We ran HSE06 on substitutional Cu on the Ga site in beta-Ga2O3 in #12 (6-fold O-coordinated Ga site, mean distance 2.00 Å, total magnetic moment 2 μB for q = 0 and 1 μB for q = -1) and found that its trap level E_t − E_v (0/1−) is 2.07 eV and its trap depth E_c − E_t (0/1−) is 2.14 eV.